Computed values

formula	symmetry	system	functional	γ$_{surf}$ [J/m^2]
trigonal CsNaPH (11$\bar{2}$0) surface	P3m1	5.1 Å thick layer	DFT-HSE06	0.25
trigonal zirconium nitride Zr$_2$N (10$\bar{1}$0) surface	P$\bar{3}$m1	8.5 Å thick layer	DFT-PBEsol	2.45